Ba4MoWCr2O12 in #139 by MACE-MPA-0 (machine-learned potential) (remark: not the ground state) → volume 13.8 Å³ per atom